{"compound": "amorphous SiO₂ surface bearing 4.1 OH groups per nm²", "system": "reaction O-H* + Ru(cymene)(chd) → O-Ru(chd)(cymene·H)* (Ru(cymene)(chd) = (1,3-cyclohexadiene)(p-cymene)ruthenium) at a full inhibitor layer of (dimethylamino)trimethylsilane (bound by SiMe3(NMe2) + H* → SiC3H9* + C2H7N; 2.8 per nm²), less one molecule per cell,, 1.45 nm² surface unit cell, gas-phase pressure of 10 Pa", "method": "transition-state theory on HSE06-D3(BJ)//r²SCAN+rVV10", "remark": "not checked against measurements; one patch of a glass that a learned potential made; the product can fall back, so it assumes a further step that takes 1 s; the slab has a lower form; with estimated vibrations", "log10 of the net rate per site in s⁻¹ at 150 °C, for this reaction in the absence of competing ones": -24.8, "log10 of the net rate per site in s⁻¹ at 250 °C, for this reaction in the absence of competing ones": -23.2, "log10 of the net rate per site in s⁻¹ at 350 °C, for this reaction in the absence of competing ones": -22.1}